At the HSE06 level, interstitial N in bixbyite In2O3 (space group Ia-3) (charge 0, spin 1/2, about C1 symmetry, nucleus: In with 5 O at 2.12 to 2.24 Å and 1 N at 2.16 Å, 2.16 Å from the atom with the most spin) (remark: the isotropic part lacks core polarization) shows an isotropic hyperfine coupling constant a_iso for ¹¹⁵In of -50.7 MHz and an axial hyperfine parameter b for indium-115 (with A∥ = a + 2b) of 6.48 MHz.

At the r²SCAN level, N on O's site in amorphous In-Ga oxide (In:Ga = 3:1) (at an O site originally bonded to Ga at 1.91 Å, In at 2.20 Å, In at 2.21 Å, In at 2.33 Å, Fermi level at the conduction band minimum, against ½N2 and ½O2) (remark: a learned potential made the glass; not checked against measurements, and a related check on crystals missed; a single hole may be bound too weakly; one site in one model) shows a formation energy of the defect in the 0 charge state of 4.92 eV.

According to LC-ωPBE-D3(BJ)/SMD//B3LYP-D4, the aqueous cleavage of the Hf-O bond of Hf(OH)3-OAl(OH)2(H2O) (a cluster model of doped or mixed HfO2) by HF (explicit solvation by 3 further H2O, 1 mol dm⁻³ etchant, mechanism in which the metal first coordinates the new ligand) (remark: this method missed its lab check; the metal has fewer neighbors than in many solids, so may react far more easily than its film; the metal may hold too few waters; ωB97M-V's barriers on metals are below measured ones; forms with a further bridge, which can be much lower, were left out) has a Gibbs free energy of activation ΔG‡ at 25 °C for the greatest climb from the reactants or any previously reached minimum of 54.3 kJ/mol and a log10 of the pseudo-first-order Eyring rate constant per bond in s⁻¹ at 25 °C and 1 mol/L etchant of 3.3.

At the PBE0-D3(BJ)//ωB97X-D3(BJ) level, the electron-impact fragmentation of MoO₂ClI gas into the cation MoO₂Cl⁺ and the atomic anion I⁻ (remark: not checked against measurements) shows a thermochemical threshold at 0 K of 9.28 eV.

According to rev-vdW-DF2, an adlayer of MoCp on Mo/N-terminated β-Mo2N(001) (surface cell area 1.08 nm²) (remark: a forced packing, past saturation) has a work function Φ at 5.6 nm⁻² of 3.96 eV and a mean Bader partial charge summed over each adsorbate, at 5.6 adsorbates per square nanometer of 0.07 e.

At the PBEsol level, the band of the scissor of NH2 bonded to Al (6 modes per cell) at the reacting site before the step N-H* + MoO2Cl2 → N-MoO2Cl* + HCl on AlN(101̄0) passivated with one NH₂ group on every outermost Al and one H atom on every outermost N (cell area 0.9 nm²) (remark: not checked against measurements) shows an absolute IR intensity A per cell (E-field perpendicular to the surface) of 97 km/mol.

According to scalar-relativistic PBE0, a pair of neutral Al and Rh atoms in vacuum (lowest state found, E(AB) − E(A) − E(B)) (remark: not checked against measurements) has an interatomic potential at 0.2 Å of 10602.3 eV, an interatomic potential at 0.25 Å of 6496.9 eV, an interatomic potential at 0.3 Å of 4258.1 eV, an interatomic potential at 0.35 Å of 2957.3 eV, an interatomic potential at 0.4 Å of 2120.3 eV and an interatomic potential at 0.45 Å of 1522.7 eV.

According to rev-vdW-DF2, Cl adatom layer on NiSi(111) terminated by both Ni and Si atoms (surface cell area 1.16 nm²) (remark: the surface itself rearranges) has a work function Φ at 11.2 nm⁻² of 5.68 eV and a mean Bader partial charge summed over each adsorbate, at 11.2 adsorbates per square nanometer of -0.66 e.

At the r²SCAN+rVV10 level, a single ruthenium adatom on Mo(110) whose surface layer is a quarter Cu (remark: this method missed its lab check on metal adatoms; the added element's arrangement is assumed) shows an adsorption energy relative to the free atom (negative = bound) of -6.021 eV.

At the r²SCAN+rVV10 level, the reaction Si-N + HF → Si-F + H-N of one molecule with one Si-N bond in amorphous Si₂N₂O network (one 1.73 Å Si-N bond singled out for a low TS, attacked Si center bearing 3 O and 1 N, outgoing N attached to 3 Si with its other bonds 116° and 123° from the one that breaks) (remark: barely checked against measurements; a learned potential made the glass; other bonds change too; probably about 0.2 eV too low, to judge by coupled cluster on molecules; the highest of 2 saddles; the attacked bond doesn't fully break) shows a transition-state energy relative to the gas-phase molecule and pristine glass of 0.00 eV and an activation barrier ΔE‡ referenced to the molecule's most stable precursor state at the bond of 0.33 eV.

At the RPBE-D3//r²SCAN+rVV10 level, In(CH3)3 adsorbed on the clean Cu₂O(111) surface (intact molecule, surface coverage 0.81 nm^-2) (remark: not checked against measurements; partly dissociated, with a bond stretched by over 18%; the surface is metastable, as it has a lower form) shows an adsorbate binding energy E_b (more negative = stronger binding) of -2.13 eV.

According to RPBE//r²SCAN+rVV10, the reaction H2O(g) → O(surface) + H2(g) on initially clean Ru(0001) after adsorption of 7.9 O atoms per nm² (0.76 nm² surface cell) (remark: r2SCAN+rVV10 missed its lab check) has an integral reaction energy at this coverage, averaged from zero coverage of 0.08 eV.

At the LC-ωPBE-D3(BJ)/SMD//B3LYP-D4 level, the aqueous cleavage of the Si-C bond of Si(OH)3-CH2NH2 (a cluster model of a low-k film, as made or after a plasma) by OH⁻ (explicit solvation by 3 further H2O, 1 mol dm⁻³ etchant, by an associative mechanism) (remark: this method missed its lab check) shows a Gibbs free energy of activation ΔG‡ at 25 °C for the greatest climb from the reactants or any previously reached minimum of 107.7 kJ/mol and a log10 of the pseudo-first-order Eyring rate constant per bond in s⁻¹ at 25 °C and 1 mol/L etchant of -6.1.

At the PBEsol level, Ruddlesden-Popper-type Sr₄Ti₃O₁₀ ((001) film at -1% biaxial strain, space group Cmce) (remark: not checked against measurements) shows an energy of the strained cell relative to the stress-free cell of 40.8 meV per formula unit and an average in-plane stress (tensile positive) of -3.1 GPa.

At the PBEsol (partly with r²SCAN force constants) + T-matrix and Boltzmann transport level, oxygen incorporated on the carbon sublattice in 4H-silicon carbide (4H, hexagonal carbon site, +2 charge state, defect density 1e20 cm⁻³, electron-phonon scattering neglected, isotropic average) (remark: the same calculation in r2SCAN missed its lab check on dopants that give free carriers; the defect's scattering is probably a little low) shows a lattice thermal conductivity reduction at 300 K of 43 % and an added lattice thermal resistivity Δ(1/κ_L) at 300 K of 1.7 m K/kW.

At the LDA on r²SCAN+rVV10 geometries level, a wurtzite Al₀.₆₇Sc₀.₃₃N(0001) capacitor with Ti(0001) electrodes under short-circuit boundary conditions (monodomain ordered-alloy slab of 8 cation planes, minority cations forming zigzag chains, hcp Ti strained to be commensurate with the slab) (remark: the same calculation in r2SCAN+rVV10 missed its lab check; an electrode reconstructed; an interface reacted; includes any change in the interface's bonding) shows an n-type SBH difference between polarization states (away from minus toward the electrode) of -0.20 eV.

According to RPBE, interstitial H at the (112)[1-10] symmetric tilt grain boundary in θ-CuAl2 (one solute atom per 0.83 nm²) (remark: not checked against measurements) has a segregation energy of the most favorable segregation site, with respect to an interstitial site in bulk CuAl₂ (negative for binding) of -0.05 eV.

At the r²SCAN level, fluorine incorporated on the oxygen sublattice adjacent to an aluminum vacancy in α-alumina (energetically preferred configuration in each charge state) (remark: not checked against measurements) shows a defect relaxation volume in charge state -2 at E_F = E_VBM of 4.3 Å3, a relaxation volume for q = -2, E_F at the CBM of -11.6 Å3, a ∂E^f/∂ε_biax, (001) plane, tensile ε > 0, q = -2, E_F = VBM of -198 meV/%, a strain derivative of the defect formation energy for uniaxial stress along [100] (tensile strain positive), charge state -2, E_F at the VBM, minimum over defect orientations of -78 meV/% and a max. dE_f/dε over orientations (uniaxial stress ∥ [100], tensile ε > 0, q = -2, E_F = E_VBM) of -60 meV/%.

At the PBE0-D3(BJ)//ωB97X-D3(BJ) level, dissociative ionization of gaseous C₆F₆ into C₆F₅ + F⁺ + 2 e⁻ by electron impact (parent molecule: hexafluorobenzene) shows a thermochemical threshold at 0 K of 22.59 eV.

At the r²SCAN + SOC level, thiospinel CuIr₂S₄ (structure optimized with r2SCAN) shows a ρ₀λ figure of merit in the constant-mean-free-path approximation of 26.9 ×10⁻¹⁶ Ω m².

At the HISS level, N on O's site in amorphous In-Ga oxide (In:Ga = 1:1) (at an O site originally bonded to Ga at 2.02 Å, In at 2.09 Å, In at 2.17 Å, In at 2.33 Å) (remark: a learned potential made the glass; not checked against measurements, and a related check on crystals missed; a single hole may be bound too weakly; one site in one model) shows a (+/0) donor level below the conduction band of 1.74 eV, a (0/-) acceptor level below the conduction band of 2.09 eV, a (+/0) donor level above the valence band of 2.05 eV and a (0/-) acceptor level above the valence band of 1.70 eV.

At the ωB97M-V//ωB97X-D3(BJ) level, the gas-phase dissociative electron attachment e⁻ + Sn(allyl)2 → Sn(allyl) + allyl⁻ (remark: not checked against measurements) shows a thermochemical threshold at 0 K of 1.33 eV.

At the RPBE-D3//r²SCAN+rVV10 level, (N,N'-diisopropylacetamidinato)copper dimer adsorbed on α-cristobalite SiO2(101) with 4.9 single silanols per nm² (intact molecule, surface coverage 0.61 nm^-2) (remark: the same calculation in r2SCAN+rVV10 missed its lab check) shows an adsorbate binding energy E_b (more negative = stronger binding) of -1.60 eV.

According to scalar-relativistic r²SCAN, a pair of neutral Pd and Te atoms in vacuum (lowest-energy electronic state found) has an energy difference ΔE between the second-lowest and lowest electronic configurations found at a separation of 1.5 Å of 0.84 eV, an energy difference ΔE between the second-lowest and lowest electronic configurations found at a separation of 2 Å of 0.96 eV and an energy difference ΔE between the second-lowest and lowest electronic configurations found at a separation of 2.2 Å of 0.75 eV.

According to ωB97M-V/SMD//B3LYP-D4 with 12 explicit outer waters, the aqueous half-reaction [Fe(C2H9N2)(OH)(H2O)4]³⁺ + e⁻ ⇌ [Fe(C2H8N2)(H2O)4]²⁺ + H2O (ligand, in any protonation state: ethylenediamine) (remark: the method's mean absolute error on like measurements is 0.19 V) has a standard-state reduction potential referenced to SHE of 0.96 V.

At the HSE06 on r²SCAN geometries level, an O atom (bonded to 1 In and 2 Ga; 2.86 Å from the defect) at interstitial H (charge -1; as a hydroxyl; nearest metals Ga at 2.4 Å, Zn at 2.7 Å, Ga at 2.8 Å, Zn at 2.8 Å and Zn at 3.0 Å) in non-crystalline In–Ga–Zn oxide with [In]:[Ga]:[Zn] = 3:1:1 (remark: such values missed their lab check; a learned potential made the glass; it may ionize in a larger cell; metals trap two of the electrons, and in HSE06 such forms are almost never as stable as charge +1; includes a lasting rearrangement of the glass) shows a ¹⁷O QCC (C_Q) of 5.98 MHz.

According to B2GP-PLYP-D3(BJ)//ωB97X-D3(BJ), the gas-phase dissociative ionization e⁻ + AuMe(N2) → Au(N2)⁺ (rearranged) + CH3 + 2 e⁻ (remark: not checked against measurements) has a thermochemical threshold at 0 K of 11.35 eV.

At the rev-vdW-DF2//r²SCAN+rVV10 level, the reaction Hf* + 4 F* + iPrOH(g) → Hf vacancy + HfF3(OiPr)(g) + HF(g) at a top Hf atom (originally bonded to 6 F) on HfF₄(100) slab (1.52 nm² surface cell) (remark: r2SCAN+rVV10 missed its lab check on which materials etch) shows an energy change of the overall reaction per etched atom of 3.00 eV.

According to r²SCAN, Si substituting for Co at the coincidence interface of Si-terminated CoSi2(111) with β-Si3N4(0001) (one antisite in an interface area of 0.49 nm², surface-cell ratio 4:1, relative rotation 0°, mismatch accommodated in Si₃N₄ (-1.2%, -1.2%)) (remark: not checked against measurements; an idealized interface, with no sites tried inside the Si3N4; the fracture surfaces are metastable) has a surface segregation energy of an antisite defect in bulk CoSi₂ to the CoSi₂ fracture surface, negative if bound of -1.26 eV.

At the r²SCAN level, O interstitial near the amorphous HfO₂/amorphous InGaZn₄O₇ interface (2.8 Å into the amorphous InGaZn4O7 from interface 1, bonded to 1 In + 1 O + 1 Zn at charge +1, bonded to 1 Ga + 3 Zn at charge -2, Fermi level at the VBM of amorphous InGaZn4O7, against O2 molecules) (remark: one site in one model; its depth differs with its charge; not checked against measurements) shows a formation energy, charge state -2 of 2.67 eV.

At the PBEsol level, anatase-phase TiO₂ in which hafnium replaces 1 of the titanium atoms in 8 formula units ((101) film at +2% biaxial strain, space group P1, the ideal anatase cell's axes, single domain at 0 K and fixed strain) (remark: the same calculation in r2SCAN+rVV10 missed its lab check; the cell is polar, so this may be a frozen ferroelectric's response) shows a smallest principal value of the zero-frequency dielectric tensor of 29.0, an intermediate principal static dielectric constant of 63.6 and a largest eigenvalue of the static dielectric tensor of 107.

At the RPBE//r²SCAN+rVV10 level, the reaction Si-H* + BCl3 → Si-BCl2* + HCl (ligand exchange on a hydrogen-ended surface) on H-terminated Si₀.₅Ge₀.₅(100)-(2×1) with one H per dimer atom (1.22 nm² surface cell) (remark: not checked against measurements; one random arrangement of the alloy) shows an E_a from the adsorbed state of 1.70 eV, an apparent barrier referenced to separated reactants of 1.91 eV, an activation energy of the reverse reaction starting from the adsorbed products of 0.94 eV and an overall energy barrier including desorption (largest rise from any state to a later one) of 1.91 eV.